Simulation summary

a-InGaZnO (In:Ga:Zn = 2:2:1), O atom (bonded to 2 Ga and 2 Zn at 1.89 to 2.17 Å), pristine, quenched model 6
functional: HSE06 on r2SCAN geometries
remark: such values missed their lab check; a learned potential made the glass
¹⁷O quadrupolar coupling constant C_Q: 4.41 MHz

amorphous In-Ga-Zn oxide (In:Ga:Zn = 2:1:1), O atom (bonded to 3 In; to 4 In without the defect; 2.21 Å from the defect) at an O vacancy (charge +2; the missing O was bonded to 2 In and 1 Ga; nearest metals In at 2.3 Å, Ga at 2.4 Å, In at 2.4 Å, In at 2.7 Å and Ga at 3.5 Å)
functional: r2SCAN
remark: such values missed their lab check; a learned potential made the glass; includes a lasting rearrangement of the glass
¹⁷O quadrupolar coupling constant C_Q: 6.11 MHz
quadrupole asymmetry parameter η: 0.16

low-density a-InGaZnO4 model with ρ = 5.53 g·cm⁻³, O atom (neighbours Ga at 1.80 Å (which has 4 O), In at 2.09 Å (5 O), In at 2.23 Å (6 O); 2.73 Å from the defect) at an O vacancy holding two H (charge 0; as two H on metals; the missing O was bonded to 2 In and 1 Zn; nearest metals In at 2.0 Å, Zn at 2.1 Å, In at 2.1 Å, Zn at 3.6 Å and Zn at 3.6 Å)
functional: LAK on r2SCAN geometries
remark: such values missed their lab check; a learned potential made the glass
¹⁷O quadrupolar coupling constant C_Q: 3.76 MHz
quadrupole asymmetry parameter η: 0.74

a-InGaZnO (In:Ga:Zn = 1:1:2), O atom (bonded to 1 Ga and 3 Zn; 3.43 Å from the defect) at an O vacancy (charge 0; the missing O was bonded to 1 In, 1 Ga and 2 Zn; nearest metals Ga at 1.7 Å, Zn at 1.7 Å, In at 1.8 Å, Zn at 2.3 Å and In at 3.4 Å)
functional: LAK on r2SCAN geometries
remark: such values missed their lab check; a learned potential made the glass; the sign means little, as η is near 1
¹⁷O quadrupolar coupling constant C_Q: 1.57 MHz

amorphous In-Ga oxide (In:Ga = 3:1), O atom (bonded to 3 In and 1 Ga; 2.60 Å from the defect) at an O vacancy holding two H (charge +2; as one H on metal and a hydroxyl; the missing O was bonded to 3 In; nearest metals In at 1.8 Å, In at 2.2 Å, In at 2.3 Å, In at 3.7 Å and In at 3.7 Å)
functional: r2SCAN
remark: such values missed their lab check; a learned potential made the glass
¹⁷O quadrupolar coupling constant C_Q: -1.52 MHz
quadrupole asymmetry parameter η: 0.41

a-InGaZnO (In:Ga:Zn = 5:1:6), O atom (bonded to 2 In and 1 Zn; 2.90 Å from the defect) at interstitial H (charge +1; as a hydroxyl; nearest metals Zn at 2.3 Å, Zn at 2.5 Å, In at 2.5 Å, In at 2.7 Å and In at 2.9 Å)
functional: r2SCAN
remark: such values missed their lab check; a learned potential made the glass
¹⁷O quadrupolar coupling constant C_Q: 5.08 MHz
quadrupole asymmetry parameter η: 0.29

a-InGaZnO (In:Ga:Zn = 3:1:1), O atom (bonded to 3 In and 1 Zn; to 3 In without the defect; 2.22 Å from the defect) at an O vacancy holding one H (charge +1; as H on metal; the missing O was bonded to 1 In and 3 Zn; nearest metals Zn at 2.0 Å, Zn at 2.1 Å, Zn at 2.4 Å, In at 2.5 Å and In at 3.0 Å)
functional: r2SCAN
remark: such values missed their lab check; a learned potential made the glass
¹⁷O quadrupolar coupling constant C_Q: 2.65 MHz
quadrupole asymmetry parameter η: 0.87

amorphous In-Ga-Zn oxide (In:Ga:Zn = 2:1:2), O atom (neighbours Ga at 1.78 Å (which has 4 O), Ga at 1.85 Å (4 O), In at 2.16 Å (6 O); 2.92 Å from the defect) at an O vacancy (charge +2; the missing O was bonded to 1 In and 2 Ga; nearest metals Ga at 2.6 Å, In at 2.7 Å, Ga at 2.8 Å, Zn at 3.3 Å and Ga at 3.3 Å)
functional: HSE06 on r2SCAN geometries
remark: such values missed their lab check; a learned potential made the glass
¹⁷O quadrupolar coupling constant C_Q: -4.35 MHz
quadrupole asymmetry parameter η: 0.55

a-InGaZnO (In:Ga:Zn = 4:2:3), O atom (bonded to 1 In, 2 Ga and 1 Zn; to 2 In, 2 Ga and 1 Zn without the defect; 2.80 Å from the defect) at an O vacancy holding one H (charge -1; as H on metal; the missing O was bonded to 2 In and 1 Ga; nearest metals Ga at 1.7 Å, In at 2.1 Å, Zn at 2.7 Å, In at 3.4 Å and Zn at 3.5 Å)
functional: HSE06 on r2SCAN geometries
remark: such values missed their lab check; a learned potential made the glass; it may ionize in a larger cell; metals trap two of the electrons, and in HSE06 such forms are almost never as stable as charge +1; includes a lasting rearrangement of the glass
¹⁷O quadrupolar coupling constant C_Q: -3.97 MHz

amorphous In-Ga-Zn oxide (In:Ga:Zn = 2:3:1), O atom (bonded to 1 In and 2 Ga; 2.62 Å from the defect) at interstitial H (charge -1; as a hydroxyl; nearest metals Zn at 2.5 Å, Ga at 2.6 Å, In at 2.8 Å, In at 2.9 Å and In at 3.0 Å)
functional: r2SCAN
remark: such values missed their lab check; a learned potential made the glass; metals trap two of the electrons, and in HSE06 such forms are almost never as stable as charge +1; includes a lasting rearrangement of the glass
¹⁷O quadrupolar coupling constant C_Q: 4.90 MHz
quadrupole asymmetry parameter η: 0.41

amorphous In-Zn oxide (In:Zn = 2:1), O atom (bonded to 3 In and 1 Zn; 2.50 Å from the defect) at interstitial H (charge -1; as H on metal; nearest metals In at 1.8 Å, In at 1.9 Å, Zn at 2.9 Å, In at 3.0 Å and Zn at 3.4 Å)
functional: LAK on r2SCAN geometries
remark: such values missed their lab check; a learned potential made the glass; usually not the lowest form at this charge; the sign means little, as η is near 1
¹⁷O quadrupolar coupling constant C_Q: -2.81 MHz

amorphous Ga-Zn-O with Ga:Zn = 5:1, O atom (bonded to 2 Ga and 1 Zn; 3.04 Å from the defect) at an O vacancy holding two H (charge +2; as one H on metal and a hydroxyl; the missing O was bonded to 3 Ga; nearest metals Ga at 1.8 Å, Ga at 1.9 Å, Ga at 2.2 Å, Ga at 3.4 Å and Ga at 3.7 Å)
functional: LAK on r2SCAN geometries
remark: such values missed their lab check; a learned potential made the glass
¹⁷O quadrupolar coupling constant C_Q: 4.06 MHz